Simulation summary

r2SCAN+U+rVV10 predicts that Tl2CoCl4 (P21/m) has a largest spin moment within a sphere of 2.56 μB.
r2SCAN gives YPd4Ge2 (P42/mnm) a field gradient Vzz (Ge) of -1.00 ×10²¹ V/m², a field gradient's asymmetry (Ge) of 0.19, a quadrupole coupling size (Ge) of 4.74 MHz and a highest NQR line (Ge) of 0.788 MHz.
r2SCAN gives HfIr3Al2 (P4/mmm) a plasma frequency of 5.76 eV, a rms Fermi velocity of 9.19 ×10⁵ m/s, a resistivity times mean free path of 14.3 ×10⁻¹⁶ Ω m², a lowest plasma frequency of 5.58 eV, a highest plasma frequency of 6.10 eV and a resistivity times mean free path along best axis of 13.8 ×10⁻¹⁶ Ω m².
r2SCAN+rVV10 predicts that C14H17N5O (P-1) has an electron density of states mass of 10 m_e, an effective density of conduction states at 300 K of 7.9e+20 per cm³, a distance to the next conduction band of 0.05 eV, a hole mass of 9.1 m_e, a hole density of states mass of 7.9 m_e and an effective density of valence states at 300 K of 5.6e+20 per cm³.
r2SCAN predicts that BaAg2SiS4 (I222) has a bulk over shear modulus of 2.43, a longitudinal sound speed of 3.90 km/s, a transverse sound speed of 2.01 km/s, a mean sound speed of 2.25 km/s, a Debye temperature of 235 K and a minimum lattice thermal conductivity of 0.54 W/(m K).
r2SCAN predicts that LaRh3As (I4mm) has a plasma frequency of 3.23 eV, a rms Fermi velocity of 3.70 ×10⁵ m/s, a resistivity times mean free path of 18.2 ×10⁻¹⁶ Ω m², a lowest plasma frequency of 3.12 eV, a highest plasma frequency of 3.44 eV and a resistivity times mean free path along best axis of 17.0 ×10⁻¹⁶ Ω m².
r2SCAN+U+rVV10 predicts that KMnCrCl5 (C2/c) has an electron mass (along c) of 1.3 m_e, an electron mass (along b) of 18 m_e and an electron mass (normal to the bc plane) of 36 m_e.
r2SCAN gives NaPb2IrO6 (R3) a volume of 13.8 Å³ per atom.
r2SCAN predicts that Pd6PtGa2 (Fmmm) has a unscreened plasma energy of free electrons of 5.72 eV, a least unscreened plasma energy over polarisations of 5.32 eV, a plasmonic quality −ε1/ε2 at 633 nm of 0.58, a sunlight absorbed by an opaque piece of 33 %, a daylight through a 10 nm film of 28 % and a width of hyperbolic range of 0.00 eV.
r2SCAN predicts that Pd6CuTe (C2/m) has a colour CIELAB (L*) of 83, a colour CIELAB (a*) of 0.00, a colour CIELAB (b*) of 6 and a colour CIELAB (C*) of 6.
r2SCAN+rVV10 gives Hf(SeO3)2 (R3) a bulk modulus of 29 GPa.
r2SCAN gives La2Pt3AuGe4 (P-4m2) a bulk modulus of 129 GPa.
r2SCAN gives Ca4In3Si (Pmm2) a formation energy of -0.54 eV per atom.
HSE06 predicts that BaAuAs2 (Cmcm) has a calculated band gap with spin-orbit coupling of 0.00 eV.
r2SCAN gives Sr4Pt3Ge (Pmm2) a permittivity at 633 nm (ε1) of 2.2 and a permittivity at 633 nm (ε2) of 11.
r2SCAN+rVV10 gives VRuBi (P4/nmm) a reflectance (450 nm) of 58 %, a reflectance (550 nm) of 56 %, a reflectance (633 nm) of 54 % and a reflectance (650 nm) of 54 %.